Relaxed structures from a DFT study of the reaction HCOOH* → COOH* + H* on Ru(10-15) precovered with 8.9 CO per nm²

They can include metastable forms and reference structures, such as a clean host or a free molecule. Learned potentials proposed many of the starting structures, and made any amorphous part.

A slab (C12O12Ru80), relaxed in rev-vdW-DF2 with the first 40 atoms held:
104
Lattice="12.5651 0 0 -1.1695 10.7792 0 0 0 25" pbc="T T F"
Ru 6.883 0.747 6
Ru 6.591 3.442 6
Ru 6.299 6.136 6
Ru 6.006 8.831 6
Ru 0.308 0.034 6.134
Ru 0.016 2.728 6.134
Ru -0.276 5.423 6.134
Ru -0.569 8.118 6.134
Ru 4.544 1.856 6.803
Ru 4.252 4.551 6.803
Ru 3.96 7.246 6.803
Ru 3.667 9.941 6.803
Ru 10.535 1.143 6.937
Ru 10.242 3.838 6.937
Ru 9.95 6.533 6.937
Ru 9.657 9.227 6.937
Ru 2.498 0.271 7.607
Ru 2.205 2.966 7.607
Ru 1.913 5.661 7.607
Ru 1.621 8.355 7.607
Ru 8.196 2.252 7.741
Ru 7.903 4.947 7.741
Ru 7.611 7.642 7.741
Ru 7.318 10.337 7.741
Ru 0.159 1.381 8.411
Ru -0.134 4.075 8.411
Ru -0.426 6.77 8.411
Ru -0.718 9.465 8.411
Ru 6.149 0.667 8.544
Ru 5.857 3.362 8.544
Ru 5.564 6.057 8.544
Ru 5.272 8.752 8.544
Ru 10.385 2.49 9.214
Ru 10.092 5.185 9.214
Ru 9.8 7.88 9.214
Ru 9.508 10.574 9.214
Ru 3.81 1.777 9.348
Ru 3.518 4.471 9.348
Ru 3.225 7.166 9.348
Ru 2.933 9.861 9.348
Ru 8.342 0.903 10.004
Ru 8.047 3.594 9.989
Ru 7.736 6.293 9.993
Ru 7.462 8.995 9.989
Ru 1.771 0.197 10.116
Ru 1.462 2.887 10.121
Ru 1.181 5.576 10.127
Ru 0.882 8.275 10.117
Ru 5.996 2.004 10.764
Ru 5.704 4.713 10.781
Ru 5.411 7.398 10.784
Ru 5.11 10.108 10.767
Ru 11.959 1.292 10.917
Ru 11.696 4.002 10.935
Ru 11.391 6.698 10.877
Ru 11.101 9.377 10.937
Ru 3.933 0.43 11.642
Ru 3.619 3.124 11.574
Ru 3.337 5.822 11.648
Ru 3.045 8.508 11.578
Ru 9.62 2.402 11.729
Ru 9.352 5.101 11.671
Ru 9.057 7.802 11.667
Ru 8.744 10.5 11.736
Ru 1.308 4.227 12.328
Ru 1.55 1.553 12.439
Ru 0.976 6.901 12.432
Ru 0.719 9.637 12.411
Ru 7.604 0.828 12.458
Ru 7.301 3.493 12.532
Ru 7.046 6.216 12.506
Ru 6.713 8.932 12.532
Ru 11.817 2.674 13.111
Ru 10.91 10.734 13.111
Ru 11.464 5.309 13.18
Ru 11.132 8.043 13.201
Ru 5.272 1.903 13.327
Ru 4.96 4.659 13.325
Ru 4.696 7.296 13.329
Ru 4.399 10.046 13.338
C 9.643 6.507 13.426
O 8.623 6.382 14.153
C 1.612 1.966 14.305
C 1.203 6.617 14.311
C 1.146 9.762 14.268
C 7.874 3.47 14.354
C 7.263 9.08 14.353
C 5.902 0.654 14.835
C 4.724 3.257 14.794
C 11.319 4.224 14.765
C 5.44 6.023 14.792
C 4.231 8.626 14.822
C 10.72 9.045 14.778
O 1.657 2.169 15.444
O 1.41 6.485 15.441
O 1.336 9.851 15.403
O 8.184 3.455 15.462
O 7.553 9.163 15.465
O 11.215 3.796 15.846
O 10.511 9.492 15.835
O 6.27 0.693 15.949
O 4.374 3.217 15.912
O 5.872 6.073 15.881
O 3.927 8.566 15.952
